formula & space group & system & theory & remark & result \\
\hline
Hf4InC2Bi & P-6m2 & - & rMS-RPBEl & - & DOS within ~0.2 eV of EF 0.292 states/eV per atom \\
IrLu3O & R-3c, no. 167 & - & vdW-DF-C09 & - & DOS within ~0.2 eV of EF 0.857 states/eV per atom \\
TaMoCo4Al2 & P4/mmm & -0.75% biaxial strain in the (001) plane & GGA-PBEsol & - & DOS within ~0.2 eV of EF 0.762 states/eV per atom; near-EF spin polarization -19.83 %; highest spin magnetic moment among all atomic sites 0.982 Bohr magnetons; E_strained − E_unstrained 1.008 meV per atom; average in-plane stress (tensile positive) -1.435 GPa \\
Nb3ZnIn2 & P4/mmm & on the lattice of Zr3ZnIn2 & LDA & doubtful & DOS within ~0.2 eV of EF 0.496 states/eV per atom \\
Mn2Fe2Ge2N & C2/m & - & MS-PBEl & - & DOS within ~0.2 eV of EF 0.657 states/eV per atom; near-EF spin polarization -17.27 %; highest spin magnetic moment among all atomic sites 2.064 Bohr magnetons \\
VB4 & Immm, no. 71 & on the lattice of MnB4 & TM & - & DOS within ~0.2 eV of EF 0.293 states/eV per atom \\
Ga3PtCo2 & P4/mmm, no. 123 & on the lattice of Ru2PtGa3 & WC & - & DOS within ~0.2 eV of EF 0.493 states/eV per atom; near-EF spin polarization 20.29 %; highest spin magnetic moment among all atomic sites 0.675 Bohr magnetons \\
Ru2B3 & P6_3/mmc, no. 194 & at 10 GPa & GGA-PBEsol & - & DOS within ~0.2 eV of EF 0.191 states/eV per atom \\
CuCaO2 & Cmmm, no. 65 & +1.5% uniaxial strain along [001], other dimensions held & vdW-DF-cx & - & DOS within ~0.2 eV of EF 0.265 states/eV per atom \\
Cu3Au-type Pt3Ti & - & +0.5% uniaxial strain along [001] & optB88-vdW & doubtful & DOS within ~0.2 eV of EF 0.544 states/eV per atom \\
Ti2Ta5 & R-3m & on the lattice of Ti2Mo5 & r²SCAN & - & DOS within ~0.2 eV of EF 1.385 states/eV per atom \\
NbHfS3Te & P3m1, no. 156 & +1.5% uniaxial strain along [1-100] & MS-B86bl & - & DOS within ~0.2 eV of EF 0.524 states/eV per atom \\
MoWY2Ge2C & Cm, no. 8 & -1.5% uniaxial strain along [001] & r²SCAN & doubtful: the average over energy may be far from the value at the Fermi level itself, and can even change the other way & DOS within ~0.2 eV of EF 0.254 states/eV per atom \\
ZnFe5 & Cmmm, no. 65 & - & GGA-PBEsol & - & DOS within ~0.2 eV of EF 0.809 states/eV per atom; near-EF spin polarization -4.19 %; highest spin magnetic moment among all atomic sites 2.320 Bohr magnetons \\
Co5Ge3 & Cmmm & - & LDA & - & DOS within ~0.2 eV of EF 0.695 states/eV per atom; highest spin magnetic moment among all atomic sites 0.000 Bohr magnetons \\
CuTiSc2 & P4/mmm, no. 123 & -0.5% uniaxial strain along [001] & GGA-PBEsol & - & DOS within ~0.2 eV of EF 1.104 states/eV per atom; average vF 2.513 10⁵ m/s; E_strained − E_unstrained 0.045 meV per atom; uniaxial stress σ (positive in tension) -0.290 GPa \\
LiS8 & Cm, no. 8 & at 1.5 GPa & HSE & - & DOS within ~0.2 eV of EF 0.138 states/eV per atom \\
Ga4NAs2P & R3m & at 7.5 GPa & HSE & - & DOS within ~0.2 eV of EF 0.030 states/eV per atom \\
Au3Ni4In2 & C2/m & -1% biaxial strain in the (001) plane & HSE03+SOC & - & DOS within ~0.2 eV of EF 0.318 states/eV per atom \\
hexagonal Pd2Ge & P-62m & - & r2SCAN-L & - & DOS within ~0.2 eV of EF 0.259 states/eV per atom \\
IrTaTi2 & P4/mmm, no. 123 & - & SCAN & - & DOS within ~0.2 eV of EF 0.886 states/eV per atom; average vF 3.601 10⁵ m/s \\
VPtGe & P21/m & - & r2SCAN+SOC & - & DOS within ~0.2 eV of EF 0.498 states/eV per atom \\
MgTiAg4 & Cmmm & +1.5% uniaxial strain along [100] & r²SCAN & - & DOS within ~0.2 eV of EF 0.456 states/eV per atom; E_strained − E_unstrained 1.996 meV per atom; uniaxial stress σ (positive in tension) 2.319 GPa \\
EuNiSn3 & I4mm & - & r²SCAN & - & DOS within ~0.2 eV of EF 0.430 states/eV per atom; near-EF spin polarization 25.46 %; highest spin magnetic moment among all atomic sites 6.526 Bohr magnetons \\